{"formula": "wolframite-type gallium tantalate", "case": "-0.5% uniaxial strain parallel to [100]", "xc": "DD-RSH-CAM", "calculated direct band gap [eV]": 6.627}
{"formula": "AlAsSiSe", "sg": "P3m1", "case": "-1% uniaxial strain along [11-20]", "xc": "LDA", "calculated direct band gap [eV]": 1.405}
{"formula": "α-SnS", "sg": "Pnma", "case": "+3% biaxial strain in the (100) plane, other dimensions held", "measured": "unstrained SnS (orthorhombic, Pnma): smallest direct gap 1.3 eV (approximate)", "xc": "LDA", "remark": "doubtful: the result may owe much to the strain of another method's geometry", "calculated direct band gap [eV]": 1.345}
{"formula": "GaAl3As2BiSb", "sg": "Cm, no. 8", "xc": "mTASK", "calculated direct band gap [eV]": 1.535}
{"formula": "CsK2BiF6", "sg": "R3, no. 146", "case": "in the unit cell of CsRb2BiF6", "xc": "HISS+SOC", "calculated direct band gap [eV]": 6.304}
{"formula": "In4AlP4As", "sg": "Imm2", "xc": "HSE", "calculated direct band gap [eV]": 1.480, "orientationally averaged effective hole mass (harmonic average) [m₀]": 0.204}
{"formula": "chalcopyrite copper indium sulfide", "sg": "I-42d, no. 122", "case": "under 3 GPa", "measured": "CuInS2 (tetragonal, I-42d) at ambient pressure: band gap 1.5 eV (direct)", "xc": "PBEsol0", "calculated direct band gap [eV]": 1.875}
{"formula": "BGaAl3As5", "sg": "Imm2, no. 44", "xc": "LDA", "calculated direct band gap [eV]": 0.752}
{"formula": "Ba3Lu2S6", "sg": "I4/mmm, no. 139", "xc": "RS-DDH+SOC", "calculated direct band gap [eV]": 2.844}
{"formula": "LuSc3N4", "sg": "P-43m, no. 215", "xc": "MN15", "calculated direct band gap [eV]": 4.907}
{"formula": "CsMgAgSe2", "sg": "Cmme, no. 67", "xc": "HSE", "calculated direct band gap [eV]": 3.066}
{"formula": "KAg2SbSe3S", "sg": "Cm, no. 8", "xc": "HSE", "calculated direct band gap [eV]": 1.621}